Simulation summary

With r²SCAN, we obtain for Al₂ZnAu₄Ag (R3̄m) an Im ε_inter at ħω = 3 eV of 8.2 and an Im ε_inter at ħω = 5 eV of 3.4.
Calculations on HfSbAs (P4/nmm) with r²SCAN yield an Im ε_inter at ħω = 0.5 eV of 22, an Im ε_inter at ħω = 0.75 eV of 20, an Im ε_inter at ħω = 1 eV of 21, an Im ε_inter at ħω = 1.25 eV of 17, an Im ε_inter at ħω = 1.5 eV of 18 and an Im ε_inter at ħω = 2 eV of 29.